Simulation summary

* amorphous In-Zn oxide (In:Zn = 1:5), Zn atom (bonded to 4 O; 3.49 Å from the defect) at interstitial H (charge +1; as a hydroxyl; nearest metals Zn at 2.3 Å, Zn at 2.3 Å, Zn at 2.6 Å, Zn at 2.6 Å and Zn at 2.7 Å): r2SCAN (remark: such values missed their lab check; a learned potential made the glass; the sign means little, as η is near 1) ⁶⁷Zn quadrupolar coupling constant C_Q -15.6 MHz, electric-field-gradient (EFG) asymmetry η 0.93
* amorphous In-Ga-Zn oxide (In:Ga:Zn = 1:3:6), Zn atom (bonded to 4 O at 1.92 to 2.00 Å) (the lower in coupling of 2 such), defect-free, quenched sample 6: r2SCAN with semicore states (remark: such values missed their lab check; a learned potential made the glass) ⁶⁷Zn quadrupolar coupling constant C_Q -16.3 MHz
* a-InGaZnO (In:Ga:Zn = 2:1:3), Zn atom (bonded to 3 O; to 4 O without the defect; 1.67 Å from the defect) at an O vacancy holding one H (charge -1; as H on metal; the missing O was bonded to 2 In and 2 Zn; nearest metals Zn at 1.7 Å, In at 1.8 Å, Zn at 2.0 Å, In at 2.4 Å and In at 3.5 Å): LAK on r2SCAN geometries (remark: such values missed their lab check; a learned potential made the glass; it may ionize in a larger cell; metals trap two of the electrons, and in HSE06 such forms are almost never as stable as charge +1) ⁶⁷Zn quadrupolar coupling constant C_Q -13.3 MHz
* amorphous GaZnO_x (Ga/Zn = 1/5), Zn atom (bonded to 4 O; 2.63 Å from the defect) at interstitial H (charge -1; as a hydroxyl; nearest metals Ga at 2.2 Å, Ga at 2.5 Å, Zn at 2.6 Å, Zn at 2.6 Å and Zn at 2.9 Å): LAK on r2SCAN geometries (remark: such values missed their lab check; a learned potential made the glass; it may ionize in a larger cell; metals trap two of the electrons, and in HSE06 such forms are almost never as stable as charge +1) ⁶⁷Zn quadrupolar coupling constant C_Q 7.4 MHz